Task: estimate the r2SCAN+rVV10 result for the reaction WF6 → WF5* + F* at a full inhibitor layer of acetylacetone (enol) (bound by Hacac + NH2* → C5H7O2* + NH3; 3.4 per nm²), less one molecule per cell, on amorphous Si3N4 with surface densities of 4.3 NH2 and 4.3 NH per nm² (in-plane cell area 1.16 nm²) (remark: an unconfirmed saddle; one patch of a glass that a learned potential made; the slab has a lower form).
Answer: transition-state W–N distance (reacting atoms) 2.03 Å, transition-state F–Si distance (reacting atoms) 1.76 Å, transition-state W–F distance (reacting atoms) 2.19 Å and transition-state N–Si distance (reacting atoms) 2.49 Å